An H atom (neighbours In at 2.18 Å (which has 5 O); nearest O at 2.67 and 2.68 Å; H at 0.884 Å) at an O vacancy holding two H (charge +1; as H2; the missing O was bonded to 2 In, 1 Ga and 1 Zn; nearest metals Zn at 2.2 Å, Ga at 2.3 Å, In at 2.6 Å, In at 2.6 Å and Ga at 3.2 Å) in a-InGaZnO4 at a low density of 4.75 g/cm³ was studied in LAK on r²SCAN geometries (remark: a learned potential made the glass; this form is never the stable one in HSE06), where its local s spin magnetization inside the PAW sphere equals 0.066 electrons.